DFT results

RPBE//rev-vdW-DF2 run on the reaction Al(N(CH3)2)Cl* → AlCl* + N(CH3)2* on Al-terminated Al3Ti(110) finished: activation barrier relative to the adsorbed reactant = 0.91 eV
r2SCAN+rVV10//rev-vdW-DF2 run on dissociation of adsorbed Nb(CH3)2Cl into Nb(CH3)2* and Cl* on Si-terminated NbSi2(10-12) (remark: the same calculation in rev-vdW-DF2 missed its lab check; the surface itself rearranges) finished: activation barrier relative to the adsorbed reactant = 0.87 eV